Computed values

| crystal | symmetry | case | method | result |
|---|---|---|---|---|
| Sc4ZrTiO2 | P-6m2 | 1 + 1 superlattice | PBEsol+DMFT | long-time d-shell moment in the paramagnet (maximum over sites) 0.238 μB; maximum instantaneous local moment of a d shell 1.694 μB; quasiparticle mass renormalization 1.064 |
| LaVN2 | P4/mmm, tetragonal | - | PBEsol+DMFT | long-time d-shell moment in the paramagnet (maximum over sites) 0.182 μB; maximum instantaneous local moment of a d shell 1.681 μB; quasiparticle mass renormalization 1.323 |
| MnRuAs2P2 | P2/m, monoclinic | superlattice with a 1 + 1 repeat | PBEsol+DMFT | long-time d-shell moment in the paramagnet (maximum over sites) 1.278 μB; maximum instantaneous local moment of a d shell 2.185 μB; quasiparticle mass renormalization 2.598 |
| Sc4RuAg2Ga | R-3m, rhombohedral | - | PBEsol+DMFT | long-time d-shell moment in the paramagnet (maximum over sites) 0.000 μB; maximum instantaneous local moment of a d shell 1.447 μB; quasiparticle mass renormalization 1.014 |
| LaYMnRh2 | Pmmn | 2 + 2 superlattice | PBEsol+DMFT | long-time d-shell moment in the paramagnet (maximum over sites) 3.856 μB; maximum instantaneous local moment of a d shell 3.962 μB |
| TiNi4 | R-3m, rhombohedral | - | PBEsol+DMFT | long-time d-shell moment in the paramagnet (maximum over sites) 0.319 μB; maximum instantaneous local moment of a d shell 1.649 μB; quasiparticle mass renormalization 2.093 |
| ruthenium monoboride | P-6m2, hexagonal | - | PBEsol+DMFT | long-time d-shell moment in the paramagnet (maximum over sites) 0.062 μB; maximum instantaneous local moment of a d shell 1.507 μB; quasiparticle mass renormalization 1.126 |
| NbNi3 | P6_3/mmc, hexagonal | - | PBEsol+DMFT | long-time d-shell moment in the paramagnet (maximum over sites) 0.086 μB; maximum instantaneous local moment of a d shell 1.748 μB; quasiparticle mass renormalization 1.263 |